DFT results

SCAN+rVV10 predicts that Bi substituting for Al (site 3 of 3) in WAl5 [P6322] (1 in 30) has an electronic density of states near the Fermi level (within about 0.4 eV) of 0.230 states/eV per atom.
HISS gives a neutral Ni vacancy in NbNiSi [Imma] (36-atom cell) an electronic density of states near the Fermi level (within about 0.4 eV) of 0.433 states/eV per atom.
TM gives CdFeGe2O6 [C2/c] an electronic density of states near the Fermi level (within about 0.4 eV) of 0.266 states/eV per atom and a max. atomic spin moment m_s of 0.008 μB.
rev-vdW-DF2 gives a silicon-for-aluminum substitution in intermetallic FeCu2Al4 [I4/mmm] (1 in every 20 substituted) an electronic density of states near the Fermi level (within about 0.4 eV) of 0.451 states/eV per atom.
HSEsol predicts that a cadmium-for-silver substitution in intermetallic NbPd9Ag2 [P4/mmm] (1 in every 4 substituted) has an electronic density of states near the Fermi level (within about 0.4 eV) of 0.503 states/eV per atom.
r2SCAN+D3(BJ) gives a neutral indium vacancy in intermetallic Au2Zn2In [P4/mbm] (30-site supercell) an electronic density of states near the Fermi level (within about 0.4 eV) of 0.284 states/eV per atom.
PBEsol predicts that a neutral molybdenum vacancy (site 1 of 3) in Mo3MnGa2C2 (molybdenum manganese gallium carbide) [P3m1] (32-site supercell) has an electronic density of states near the Fermi level (within about 0.4 eV) of 0.500 states/eV per atom, a spin polarization near E_F of -10.05 %, a total spin magnetic moment of the cell of 8.129 μB and a max. atomic spin moment m_s of 1.925 μB.
HSE06 gives an iodine-for-tellurium substitution (site 1 of 4) in TiMoTe4 (titanium molybdenum telluride) [P-3m1] (1 in every 24 substituted) an electronic density of states near the Fermi level (within about 0.4 eV) of 0.202 states/eV per atom.